r2SCAN on HSE06 geometries predicts that B on N's site in BN (space group F-43m) (charge -1, spin 1/2, about C3v symmetry, nucleus: B with 4 N at 1.56 to 1.57 Å, 4.02 Å from the atom with the most spin, mean of 3 alike) (remark: in a test radical the isotropic part was over 25% off the all-electron value) has a ¹¹B isotropic HFCC of 10.7 MHz and a b(¹¹B) (A∥ = a + 2b) of 1.67 MHz.